Computed values

At the DFT-PBEsol level, LiCaAs (001) in Pnma (thickness t = 15.7 Å) shows an ionization potential of 2.63 eV.
At the vdW-DF level, NbRuAu in Cmcm shows a density of electronic states g(E) within roughly 0.2 eV on either side of the Fermi level of 0.530 states/eV per atom.
According to hybrid DFT (HSE06), SrCa3Ge2 in Pmc21 has a computed direct gap E_g,dir of 0.835 eV.
At the optB88-vdW level, the (001) surface of β-OsP4 in P-1 (4.7 Å film) (remark: doubtful: it includes the strain energy of another functional's geometry) shows a surface energy of 1.71 J/m2.
At the hybrid DFT (HSE06) level, LiZrRhSn (110) in F-43m (thickness t = 4.5 Å) shows a computed direct gap E_g,dir of 0.696 eV.
According to PET-MAD-S 1.6 (machine-learned potential), Nb3V3Mo6Si4 in P1 has a G_H of 123.5 GPa, an isotropic Young's modulus in the Voigt–Reuss–Hill (VRH) scheme of 305.1 GPa, a highest Γ-point phonon frequency of the simulation cell of 364.5 cm^-1, a ΔE_mix vs. R32 V3Mo3Si2 and R32 Nb3Mo3Si2 of 26.03 meV per atom, a Poisson's ratio from the Hill-averaged bulk and shear moduli of 0.235 and a longitudinal sound velocity v_l (polycrystalline) of 6.688 km s⁻¹.
According to LAK, a two-dimensional crystal of MoTe2 has a ΔE_f of -0.21 eV per atom.
According to vdW-DF2, VCr7 (100) in I4/mmm (thickness t = 4.0 Å) has a density of electronic states g(E) within roughly 0.2 eV on either side of the Fermi level of 1.367 states/eV per atom.